Calculated properties

With ωB97X-D3(BJ), we obtain for gaseous Ir(SiH2Cl)Cl2(CO)3 a magnitude of the dipole moment of 5.21 D.

With r2SCAN on HSE06 geometries, we obtain for a bismuth substitutional on silicon (BiSi) in sinoite (Si<sub>2</sub>N<sub>2</sub>O) (charge 0, spin 1/2, about C1 symmetry, nucleus: Si with 1 O at 1.63 Å and 3 N at 1.72 to 1.73 Å, 1.63 Å from the atom with the most spin) a site spin magnetisation (Voronoi-cell integration) of -0.004 electrons.

With r2SCAN+rVV10, we obtain for the reaction GaCl3(g) → GaCl2* + Cl* (dissociative adsorption; GaCl2 goes to the As atom and Cl to the Ga atom) at two bonded surface atoms (bare Ga and bare As) on clean GaAs(110) (1.35 nm² cell) (remark: not checked against measurements) a ΔE<sub>ads</sub> before reaction (negative if bound) of -2.27 eV and an energy of the product relative to the separated reactants of -1.75 eV.

Calculations on the aqueous cleavage of the Si-N bond of Si(NH2)2F-NHSiH3 (a cluster model of silicon nitride) by HF2⁻ (6 further explicit waters, etchant at 1 mol/L, associative path) with r2SCAN-D4/SMD//B3LYP-D4 (remark: this method missed its lab check; probably overstates the barrier, as another protonated group would leave first; another path, with a much lower barrier, may be taken instead; ωB97M-V's Si-N barriers are far below those from measured etch rates) yield an effective activation Gibbs energy at 25 °C (maximum rise above the lowest preceding minimum, reactants and off-path minima included) of 65.4 kJ/mol and a log10 of the Eyring rate constant per bond (s⁻¹) at 25 °C and 1 M etchant of 1.3.

Calculations on a surface Hf atom (bonded to 5 O, and to S of the adsorbate; 0.8 Å below the adsorbate-free surface's top heavy atom) beside intact adsorbed H2S on pristine (001) facet of m-HfO<sub>2</sub> (coverage 0.95 per nm²) with r2SCAN ΔSCF on r2SCAN+rVV10 geometries (remark: its lab check passed, but had no case like this; the surface is metastable, as it has a lower form; its calibration, in a metal, may not carry over; at best metastable, as a reacted form is lower; less sure for a transition metal in a compound) yield a Hf 4f7/2 BE (vs. E<sub>vac</sub> of the adsorbate-free surface, one-point calibration to experiment) of 22.10 eV.

With detailed balance with unit sticking on r2SCAN+rVV10//rev-vdW-DF2, we obtain for Al(CH3)2F adsorbed on Al-terminated NiAl(100) (remark: the same calculation in rev-vdW-DF2 missed its lab check on binding energies; some starts fell apart, so it may be short-lived) a log10 of the thermal desorption rate constant k<sub>des</sub> in s⁻¹ at 200 °C of -3.6, a log10 of the thermal desorption rate constant k<sub>des</sub> in s⁻¹ at 300 °C of -0.1 and a log10 of the thermal desorption rate constant k<sub>des</sub> in s⁻¹ at 400 °C of 2.4.

With HSE06 on r2SCAN geometries, we obtain for an O atom (bonded to 1 Ga and 2 Zn; 2.85 Å from the defect) at an O vacancy (charge 0; the missing O was bonded to 3 Ga; nearest metals Ga at 1.4 Å, Ga at 1.5 Å, Ga at 2.8 Å, Ga at 3.4 Å and Ga at 3.6 Å) in a-GaZnO (Ga:Zn = 2:1) (remark: such values missed their lab check; a learned potential made the glass; includes a lasting rearrangement of the glass; the sign means little, as η is near 1) a ¹⁷O NMR quadrupolar coupling parameter C_Q of -3.93 MHz.

Calculations on a nitrogen–yttrium defect pair (NO–YHf) in ordered Hf<sub>0.5</sub>Zr<sub>0.5</sub>O<sub>2</sub> (No. 7) (polar orthorhombic phase, Hf and Zr in alternate (001) planes, charge +2, on the O site with 2 Zr at 2.04 to 2.16 Å and 1 Hf at 2.13 Å) with r²SCAN (remark: such values missed their lab check) yield an O 1s binding energy shift relative to defect-free bulk in the initial-state approximation (single atom 2.9 Å from the defect centre) of -0.11 eV, an O 1s binding energy shift relative to defect-free bulk in the initial-state approximation (single atom 3.0 Å from the defect centre) of 0.41 eV, an O 1s binding energy shift relative to defect-free bulk in the initial-state approximation (single atom 3.2 Å from the defect centre) of 0.56 eV, an O 1s binding energy shift relative to defect-free bulk in the initial-state approximation (single atom 3.3 Å from the defect centre) of 0.33 eV, an O 1s binding energy shift relative to defect-free bulk in the initial-state approximation (single atom 3.6 Å from the defect centre) of -0.04 eV and an oxygen 1s initial-state core-level shift (CLS) in binding energy with respect to the pristine crystal, for the one atom with the lower value among 2 inequivalent types 3.8 Å from the center of the defect of 0.30 eV.

Calculations on the elementary step SiH<sub>2</sub>Cl<sub>2</sub>* → SiH<sub>2</sub>Cl* + Cl* on NiSi(111) (Ni/Si termination) precovered with 1.9 ethylcyclopentadienyl (EtCp) per nm² (1.54 nm² cell) with r2SCAN+rVV10//rev-vdW-DF2 (remark: the same calculation in rev-vdW-DF2 missed its lab check on clean surfaces' barriers; only an estimate, as no saddle converged; the top lies below the separated reactants or products) yield an activation energy of the reverse reaction from the separately adsorbed products of 1.53 eV.

Calculations on an Al vacancy near the interface of pseudomorphic Al0.5Ga0.5N on GaN(0001) (4.1 Å into the Al0.5Ga0.5N from interface 1, the Ga face, (0001), of GaN against Al0.5Ga0.5N, at a site bonded to 4 N, Fermi level at the VBM of GaN, against fcc Al) with r²SCAN (remark: one site in one model; not checked against measurements) yield a formation energy of the 0 charge state of 9.33 eV, a formation energy of the -1 charge state of 10.26 eV, a formation energy of the -2 charge state of 11.63 eV and a formation energy of the -3 charge state of 13.24 eV.

With harmonic transition-state theory on RPBE//rev-vdW-DF2, we obtain for the reaction Zn(C2H5)2* + WO2Cl2* → Zn(C2H5)2Cl* + WO2Cl* on W(110) (remark: a pose with a barely broken bond is lower; the path's real top is probably higher; only an estimate, as no saddle converged) a log10 k<sub>fwd</sub> (s⁻¹ per site, unit coverages) at 200 °C of -9.3, a log10 k<sub>fwd</sub> (s⁻¹ per site, unit coverages) at 300 °C of -5.4 and a log10 k<sub>fwd</sub> (s⁻¹ per site, unit coverages) at 400 °C of -2.6.

With ωB97M-V//ωB97X-D3(BJ), we obtain for gaseous GaMe2(hmds) (name: (bis(trimethylsilyl)amido)dimethylgallium) a N 2p contribution to the orbital from which the electron is removed in vertical ionisation of 62 %, a C 2p contribution to the orbital from which the electron is removed in vertical ionisation of 27 %, a C 2s contribution to the orbital from which the electron is removed in vertical ionisation of 4 % and a hole-orbital RMS radius (vertical ionisation) of 2.1 Å.

Calculations on the band of the O-C stretch of CH3 bonded to O (mixed with the Si-O stretch of O bonded to C and Si; the higher in wavenumber of 2 such; one mode per cell) at the reacting site after the step O-H* + SiPh(OMe)3 → O-SiPh(OMe)2* + MeOH on amorphous SiO<sub>2</sub> surface model (OH coverage = 4.1 nm⁻²) (1.5 nm² cell) with rev-vdW-DF2 (remark: not checked against measurements; one small patch, and a learned potential made the glass; the product may have lower forms) yield an integrated IR absorption intensity per cell, polarised along the surface normal of 67 km/mol.

With r2SCAN + Landauer transport, we obtain for Co at the Σ3(111)[1-10] symmetric tilt CTB of fcc Rh (substituting for Rh, 3.2 solute atoms per nm²) (remark: this method missed its lab check on pure metals' clean boundaries; what a magnetic solute adds depends strongly on the functional; may not be converged) a RA_↑ of 0.467 fΩ m² and a specific resistance of the spin-down channel of 0.363 fΩ m².

With HISS + transition-state theory with a kT/h prefactor, we obtain for a near-interfacial V_O center in the SiO<sub>2</sub> (amorphous)/β-Ga<sub>2</sub>O<sub>3</sub>(-201) stack (2.9 Å into the β-Ga2O3 from interface 1, total charge +1, reaction: H in the O vacancy → the vacancy + H on a nearby anion) (remark: one path at one site in one model; not checked against measurements) a log10 k<sub>f</sub> (k<sub>f</sub> in s⁻¹, ZPE-corrected) at 125 °C of -15.5, a log10 k<sub>f</sub> (k<sub>f</sub> in s⁻¹, ZPE-corrected) at 400 °C of -3.7, a log10 k_−1 (k_−1 in s⁻¹, reverse step, ZPE-corrected) at 125 °C of -4.9 and a log10 k_−1 (k_−1 in s⁻¹, reverse step, ZPE-corrected) at 400 °C of 2.6.

With G0W0 from r2SCAN + r2SCAN+rVV10 relaxation energies, we obtain for a carbon substitutional on selenium (CSe) in cristobalite-like GeSe<sub>2</sub> (No. 122) (remark: a charge may not be stable; not converged with the cell's size; not checked against measurements) a (2+/+) level relative to the valence band maximum of 0.28 eV.

Calculations on Se on O's site in beta-Ga2O3 (C2/m) (on the O site with 3 Ga neighbours at a mean 1.91 Å, net spin 0 μB at charge +4 and 1 μB at charge +3, in a metastable form at charge +4) with HSE (remark: it has rearranged away from the named sites; one charge is never the lowest (negative U); an unsure charge correction; such energies were too low in their lab check) yield a vertical emission energy for radiative electron capture at charge state +4 of 0.63 eV.

With PBEsol on r2SCAN geometries, we obtain for Pd migration by the vacancy mechanism in PtAl2 (Fm-3m) (on Al's site, paired with a vacancy of Al, rich limits set by the pure elements or spontaneous vacancies, ignoring other compounds) (remark: the same calculation in r2SCAN missed its lab check; diffusion in real samples may be far faster) an E<sub>a</sub> for diffusion, equilibrium c<sub>v</sub>, Pt-rich of 2.13 eV and an E<sub>a</sub> for diffusion, equilibrium c<sub>v</sub>, Al-rich of 3.43 eV.

Calculations on an interstitial O2 molecule in amorphous InGaZnO4 (mean over sites beside voids) with HISS + transition-state theory with r2SCAN prefactors (remark: a learned potential made the glass; not checked against measurements; it may sooner change its charge at most sites; a lower hop is often missed; one hop doesn't show how mobile it is) yield a log10 k for the minimum-barrier hop of O<sub>2</sub> to a new site (k in s⁻¹), q = 0, at 100 °C of -17.2, a log10 k for the minimum-barrier hop of O<sub>2</sub> to a new site (k in s⁻¹), q = 0, at 250 °C of -8.8 and a log10 k for the minimum-barrier hop of O<sub>2</sub> to a new site (k in s⁻¹), q = 0, at 400 °C of -4.1.

Calculations on Mn on Ti's site in RuTi (Pm-3m) (rich limits set by the pure elements or spontaneous vacancies, ignoring other compounds) with PBEsol on r2SCAN geometries (remark: not checked against measurements; may not be converged with the cell's size) yield a defect formation energy of dissolved Mn, Ru-rich chemical potentials, bulk Mn reference of 0.25 eV and a defect formation energy of dissolved Mn, Ti-rich chemical potentials, bulk Mn reference of 1.76 eV.

With HSE06 on r2SCAN geometries, we obtain for an In atom (bonded to 6 O; 2.69 Å from the defect) at interstitial H (charge -1; as a hydroxyl; nearest metals In at 2.4 Å, In at 2.7 Å, In at 2.7 Å, In at 2.8 Å and Zn at 2.8 Å) in amorphous In-Zn oxide (In:Zn = 2:1) (remark: such values missed their lab check, which had only other elements; a learned potential made the glass; the structure isn't a minimum in HSE06; it may ionize in a larger cell; metals trap two of the electrons, and in HSE06 such forms are almost never as stable as charge +1) an indium-115 quadrupolar coupling C_Q of -209 MHz.

Calculations on SiO adsorbed on a silicon-terminated Mo<sub>3</sub>Si(110) slab precovered with 11.8 oxygen atoms per nm² (1.35 nm² cell) with rev-vdW-DF2 (remark: the surface itself rearranges; the layer rearranges into a higher form than its reference, and a lower one may exist; the layer has a lower arrangement that the search missed) yield a shortest adsorbate-to-substrate O–Si bond distance of 1.65 Å, a shortest bond from adsorbate Si to surface Si of 2.36 Å, a shortest adsorbate-to-substrate Si–Mo bond distance of 2.87 Å and an oxygen–silicon bond length in the adsorbate of 1.70 Å.

With B3LYP-D4/C-PCM, we obtain for the third saddle point along the reaction path for Ge–Si bond rupture by HF in water-solvated Ge(SiH<sub>3</sub>)(OH)F-SiH<sub>3</sub> (cluster model for SiGe) (3 further explicit waters, etchant at 1 mol/L, associative path; at this point: 2 H transfers) an internuclear distance of the scissile Ge–Si bond to the leaving group of 4.018 Å and an imaginary-mode frequency ν<sub>i</sub> (magnitude) of 509 cm-1.

Calculations on an iridium substitutional on silicon (IrSi) in zinc-blende SiC (net spin 0 μB at charge +1 and 1 μB at charge 0) with HISS (remark: such values missed their lab check) yield an emission FWHM at 0 K for hole capture in charge state 0 of 0.38 eV.